Calculated properties

monoclinic Li2TaO3 (C2/m), Immm site ordering
functional: HSE06
remark: doubtful: it includes the strain energy of another functional's geometry
energy relative to the C2/m order: 14.14 meV/atom

tetragonal CuTa4W5 (P4/mmm)
functional: PBEsol
density of states within about 0.2 eV of the Fermi level: 0.558 states/eV per atom

trigonal Nb3W2Mo4 (P-3m1)
functional: optB86b-vdW
remark: doubtful
density of states within about 0.2 eV of the Fermi level: 0.533 states/eV per atom

tetragonal LiBSe2 (I-42d), -0.5% axial strain in the [001] direction
functional: HSE06
calculated smallest direct gap: 2.816 eV
hole mass (harmonic mean over directions): 0.372 m_e
median energy of the optical transitions: 7.153 eV
energy relative to the unstrained cell: 0.065 meV/atom
uniaxial stress, positive in tension: -0.190 GPa

epsilon-molybdenum trioxide, [100], [010] shear strain component = +4.5%
functional: rev-vdW-DF2
median energy of the optical transitions: 5.176 eV
energy relative to the unstrained cell: 5.274 meV/atom
shear stress: 2.932 GPa

rhombohedral ordered In2Si1.5Ge0.5O7 (R-3m)
functional: evGW@r2SCAN
onset of strong absorption (10 per μm): 5.933 eV
reflectance at 589 nm: 8.955 %
refractive index at 589 nm: 1.854
extinction coefficient at 589 nm: 0.000
refractive index at 193 nm: 2.111
extinction coefficient at 193 nm: 0.234

BiNi2GaO6 (R3)
functional: PBEsol
lowest optical phonon at the zone centre (negative if imaginary): 115.8 cm⁻¹

hexagonal TaMo2 (P63/mmc), lattice fixed to that of TaCr2
functional: r²SCAN
mean distance to the nearest neighbour: 2.528 Å
mean distance from the Mo site to its 6 nearest neighbours: 2.449 Å

triclinic CH8N4O4Se (P-1)
functional: rVV10
electron effective mass: 1.03 m_e

CdHg2S2Se (Cmc21)
functional: TPSSh
calculated band gap: 0.68 eV

tetragonal ordered Ta0.5Nb0.5Mo4 (P4/m), -0.5% biaxial strain parallel to (100)
functional: r²SCAN
density of states within about 0.2 eV of the Fermi level: 0.464 states/eV per atom
energy relative to the unstrained cell: 1.032 meV/atom
mean in-plane stress, positive in tension: -2.119 GPa

C8H21NO4Te (P-1)
functional: LDA
remark: doubtful: it includes the strain energy of another functional's geometry
formation energy: -0.43 eV/atom

hexagonal Au2Pb3 (P63/mmc)
functional: vdW-DF
volume: 30.0 Å³/atom

monoclinic niobium oxide dibromide (C2)
functional: HSE06+D3
remark: doubtful
hole mass (harmonic mean over directions): 5.348 m_e

orthorhombic Ca2Co2SiN (Immm), -1% biaxial strain parallel to (010)
functional: MACE-MPA-0 (machine-learned potential)
volume: 16.0 Å³/atom

rhombohedral Ac2OH4 (R-3m)
functional: TM
formation energy: -1.27 eV/atom

trigonal Cs2LiVI6 (P-3m1), +1% axial strain in the [0001] direction
functional: PBEsol
volume: 37.8 Å³/atom

hexagonal LuCu2Al3 (P6/mmm)
functional: PBEsol+U
density of states within about 0.2 eV of the Fermi level: 0.269 states/eV per atom

Y3Sc3Ga2N8 (R3m)
functional: PBEsol
volume: 11.9 Å³/atom

trigonal Mg3Cd2ZnSe6 (P3m1)
functional: r²SCAN
electron effective mass: 0.16 m_e

trigonal Hg6S4SeTe (P3m1)
functional: Stillinger-Weber (force field)
volume: 26.8 Å³/atom

PbZn2Se2Te (P3m1)
functional: LDA
calculated band gap: 0.37 eV

rhombohedral SnSc6Te10 (R-3m), +1.5% biaxial strain parallel to (0001)
functional: rVV10
energy relative to the unstrained cell: 3.305 meV/atom
mean in-plane stress, positive in tension: 1.113 GPa

tetragonal NiAgGa4 (P4/mmm), -1% axial strain in the [001] direction
functional: BEEF-vdW
volume: 18.2 Å³/atom

tetragonal CrCo2Ge (P4/mmm), pressurized to 2 GPa
functional: r²SCAN
magnetic moment: 1.00 μB/atom

cubic Ba2IrO6 (Fm-3m)
functional: HSE06
bulk modulus: 60 GPa

Pb5Ge6C (Pm)
functional: PBEsol
calculated band gap: 0.00 eV

tetragonal Co8Ni (I4/mmm)
functional: MACE-MPA-0 (machine-learned potential)
shear modulus (Hill average): 110.1 GPa
Young's modulus (Hill average): 281.5 GPa
elastic constant C11: 385.8 GPa
elastic constant C12: 86.93 GPa
elastic constant C13: 163.6 GPa
elastic constant C33: 300.8 GPa

cubic NbMnRuGa (F-43m)
functional: TM
density of states within about 0.2 eV of the Fermi level: 0.832 states/eV per atom
mean Fermi velocity: 2.063 10⁵ m/s
spin polarisation near the Fermi level: -89.95 %
largest spin moment on one atom: 1.015 μB

monoclinic Ca2Sc2O5 (C2/m)
functional: r²SCAN
remark: doubtful
hole mass (harmonic mean over directions): 1.442 m_e

monoclinic Ag3P11 (Cm)
functional: r²SCAN
lattice constant a: 13.03 Å
lattice constant b: 7.574 Å
lattice constant c: 6.625 Å
density: 3.856 g/cm³
mean distance to the nearest neighbour: 2.252 Å
β of the conventional cell: 118.9 °
experiment: density = 3.88 g/cm³ (monoclinic, X-ray density, X-ray diffraction)

tetragonal ErZr2Ga4 (I4/mmm)
functional: PBEsol
volume: 19.4 Å³/atom